Computed values

r2SCAN with spin–orbit coupling + Boltzmann transport with a constant mean free path run on Zr3Te (I-4), r2SCAN structure (remark: the same calculation in r2SCAN missed its lab check) finished: ordinary weak-field Hall coefficient at 295 K (negative if electron-like) (field along a) = -1.95 ×10⁻¹⁰ m³/C, ordinary weak-field Hall coefficient at 295 K (negative if electron-like) (field along c) = 6.68 ×10⁻¹⁰ m³/C, ordinary weak-field Hall coefficient at 295 K (negative if electron-like) (averaged over directions) = 0.928 ×10⁻¹⁰ m³/C
LAK + Boltzmann transport with a constant mean free path run on Ge1 Rh1 Sc1 (Pnma), r2SCAN cell and atomic positions, with c > a > b (remark: the same calculation in r2SCAN missed its lab check; the mean Hall coefficient's sign depends on the scattering that is assumed) finished: ordinary weak-field Hall coefficient at 295 K (negative if electron-like) (field along a) = 3.90 ×10⁻¹⁰ m³/C, ordinary weak-field Hall coefficient at 295 K (negative if electron-like) (field along b) = 2.15 ×10⁻¹⁰ m³/C, ordinary weak-field Hall coefficient at 295 K (negative if electron-like) (field along c) = -6.89 ×10⁻¹⁰ m³/C, ordinary weak-field Hall coefficient at 295 K (negative if electron-like) (averaged over directions) = -0.280 ×10⁻¹⁰ m³/C